{"compound": "Al5As3S3", "space_group": "Cm, no. 8", "system": "(010) slab, atoms: as cut", "method": "r²SCAN+rVV10", "semi-local DFT ionization potential (IP) [eV]": 5.16, "EA (semi-local DFT) [eV]": 3.16}
{"compound": "CsHg(NO3)Cl2", "space_group": "P63/mmc, no. 194", "system": "(10-12) slab, atoms: as cut", "method": "r²SCAN+rVV10", "semi-local DFT ionization potential (IP) [eV]": 7.26, "EA (semi-local DFT) [eV]": 3.66}
{"compound": "aluminium arsenite", "space_group": "Pnma, no. 62", "system": "(111) slab", "method": "r²SCAN+rVV10", "remark": "from the mean of two faces 0.8 eV apart", "semi-local DFT ionization potential (IP) [eV]": 5.84, "EA (semi-local DFT) [eV]": 1.74}
{"compound": "MgBe2Te3", "space_group": "Cmc21, no. 36", "system": "(100) slab, against: water", "method": "r²SCAN+rVV10", "semi-local DFT ionization potential (IP) [eV]": 5.69, "EA (semi-local DFT) [eV]": 2.88}
{"compound": "LaWBO6", "space_group": "P21, no. 4", "system": "(100) slab", "method": "r²SCAN+rVV10", "semi-local DFT ionization potential (IP) [eV]": 8.48, "EA (semi-local DFT) [eV]": 4.11}
{"compound": "osmium sesquisilicide", "space_group": "P-4c2, no. 116", "system": "(001) slab", "method": "r²SCAN+rVV10", "remark": "the crystal distorts in a learned potential", "semi-local DFT ionization potential (IP) [eV]": 4.80, "EA (semi-local DFT) [eV]": 3.96}
{"compound": "pyroxene-type BiGaO3", "system": "(001) slab", "method": "r²SCAN+rVV10", "semi-local DFT ionization potential (IP) [eV]": 6.58, "EA (semi-local DFT) [eV]": 4.20}
{"compound": "Bi4GeS7", "space_group": "C2/m", "system": "(001) surface, against: CdTe", "method": "r²SCAN+rVV10", "semi-local DFT ionization potential (IP) [eV]": 5.09, "EA (semi-local DFT) [eV]": 4.26}
{"compound": "Ba3SrTi4O12", "space_group": "I4mm, no. 107", "system": "(100) slab, atoms: as cut, against: Si", "method": "r²SCAN+rVV10", "semi-local DFT ionization potential (IP) [eV]": 4.84, "EA (semi-local DFT) [eV]": 2.59, "electron barrier height from silicon without a hybrid functional [eV]": 1.98, "energy barrier for hole transfer from silicon with no hybrid-functional correction [eV]": -0.47, "lower of the conduction and valence band offsets with silicon at the semilocal level [eV]": -0.47}
{"compound": "magnesium nitride chloride", "space_group": "R-3m, no. 166", "system": "(10-14) slab", "method": "r2SCAN", "semi-local DFT ionization potential (IP) [eV]": 4.90, "EA (semi-local DFT) [eV]": 1.77}
{"compound": "LiBeBO3", "space_group": "P-1", "system": "(100) surface", "method": "r²SCAN+rVV10", "semi-local DFT ionization potential (IP) [eV]": 7.18, "EA (semi-local DFT) [eV]": 0.21}
{"compound": "MgGa2GeN4", "space_group": "Pmn21, no. 31", "system": "(210) slab", "method": "r²SCAN+rVV10", "semi-local DFT ionization potential (IP) [eV]": 5.97, "EA (semi-local DFT) [eV]": 3.17}
{"compound": "Ba2Sn3O8", "space_group": "C2/m, no. 12", "system": "(100) slab, atoms: as cut", "method": "r2SCAN", "semi-local DFT ionization potential (IP) [eV]": 2.18, "EA (semi-local DFT) [eV]": -0.67}
{"compound": "Cu2ZnGeTeS3", "space_group": "Cm, no. 8", "system": "(110) slab, against: water", "method": "r²SCAN+rVV10", "remark": "from the mean of two unlike faces", "semi-local DFT ionization potential (IP) [eV]": 4.85, "EA (semi-local DFT) [eV]": 4.39}
{"compound": "KNdCdTe3", "space_group": "Cmcm, no. 63", "system": "(100) slab, atoms: as cut, against: water", "method": "r²SCAN+rVV10", "remark": "a learned potential puts a cut that couldn't be used 0.06 J/m² lower; 4f levels left out", "semi-local DFT ionization potential (IP) [eV]": 4.43, "EA (semi-local DFT) [eV]": 2.90}
{"compound": "HgCd2Se2S", "space_group": "Imm2", "system": "(010) surface", "method": "r²SCAN+rVV10", "semi-local DFT ionization potential (IP) [eV]": 5.98, "EA (semi-local DFT) [eV]": 5.43}
{"compound": "chalcopyrite magnesium germanium diarsenide", "system": "(110) slab, against: GaAs", "method": "r2SCAN", "semi-local DFT ionization potential (IP) [eV]": 5.21, "EA (semi-local DFT) [eV]": 3.99}
{"compound": "Ba2Zn(PO4)2", "space_group": "P-3m1, no. 164", "system": "(10-11) slab", "method": "r2SCAN", "remark": "the crystal distorts in a learned potential", "semi-local DFT ionization potential (IP) [eV]": 5.37, "EA (semi-local DFT) [eV]": 0.18}
{"compound": "Ag2ZnSiSe3S", "space_group": "Cm, no. 8", "system": "(001) slab", "method": "r²SCAN+rVV10", "semi-local DFT ionization potential (IP) [eV]": 4.70, "EA (semi-local DFT) [eV]": 3.65}
{"compound": "double perovskite LiBa2ReO6", "space_group": "Fm-3m, no. 225", "system": "(100) slab", "method": "r²SCAN+rVV10", "semi-local DFT ionization potential (IP) [eV]": 4.48, "EA (semi-local DFT) [eV]": 2.19}
{"compound": "HgCd2S3", "space_group": "Cc, no. 9", "system": "(101) slab", "method": "r²SCAN+rVV10", "semi-local DFT ionization potential (IP) [eV]": 6.01, "EA (semi-local DFT) [eV]": 5.07}
{"compound": "calcium pyroantimonate", "space_group": "Imma, no. 74", "system": "(010) slab, against: GaN", "method": "r2SCAN", "remark": "a learned potential puts a cut that couldn't be used 0.31 J/m² lower", "semi-local DFT ionization potential (IP) [eV]": 5.26, "EA (semi-local DFT) [eV]": 2.46}
{"compound": "CdGa4Sb4S", "space_group": "Cm, no. 8", "system": "(11-4) slab", "method": "r²SCAN+rVV10", "semi-local DFT ionization potential (IP) [eV]": 4.77, "EA (semi-local DFT) [eV]": 4.02}
{"compound": "Ca3(BO3)As", "space_group": "P63/mmc, no. 194", "system": "(11-24) slab", "method": "r²SCAN+rVV10", "semi-local DFT ionization potential (IP) [eV]": 2.96, "EA (semi-local DFT) [eV]": 0.10}
{"compound": "Al2SiTe", "space_group": "P-4m2, no. 115", "system": "(112) slab", "method": "r²SCAN+rVV10", "remark": "about 0.4 eV more on a face of like energy", "semi-local DFT ionization potential (IP) [eV]": 5.20, "EA (semi-local DFT) [eV]": 4.63}
{"compound": "zinc blende Ge0.5Si0.5", "system": "(110) slab, atoms: as cut, against: water", "method": "r²SCAN+rVV10", "semi-local DFT ionization potential (IP) [eV]": 5.24, "EA (semi-local DFT) [eV]": 4.52}
{"compound": "calcium metagermanate", "space_group": "Cmcm, no. 63", "system": "(130) slab, atoms: as cut", "method": "r²SCAN+rVV10", "semi-local DFT ionization potential (IP) [eV]": 5.17, "EA (semi-local DFT) [eV]": 1.68}
{"compound": "Mg2TeSe", "space_group": "R3m", "system": "(11-20) surface, atoms: as cut", "method": "r²SCAN+rVV10", "semi-local DFT ionization potential (IP) [eV]": 4.92, "EA (semi-local DFT) [eV]": 2.46}
{"compound": "Ca2BiCrO6", "space_group": "Cmc21, no. 36", "system": "(010) slab, atoms: as cut", "method": "r²SCAN+rVV10", "semi-local DFT ionization potential (IP) [eV]": 5.00, "EA (semi-local DFT) [eV]": 4.54}
{"compound": "Zn2BeO3", "space_group": "Cmc21, no. 36", "system": "(100) slab", "method": "r²SCAN+rVV10", "remark": "from the mean of two faces 0.3 eV apart; about 0.6 eV less on a face of like energy", "semi-local DFT ionization potential (IP) [eV]": 6.80, "EA (semi-local DFT) [eV]": 4.15}
{"compound": "Bi2O2(SO4)", "space_group": "C2/c", "system": "(110) surface, atoms: as cut", "method": "r²SCAN+rVV10", "semi-local DFT ionization potential (IP) [eV]": 5.17, "EA (semi-local DFT) [eV]": 1.86}
{"compound": "Ni2Mn3O8", "space_group": "C2/m", "system": "(010) surface", "method": "r²SCAN+U+rVV10", "semi-local DFT ionization potential (IP) [eV]": 5.80, "EA (semi-local DFT) [eV]": 3.96}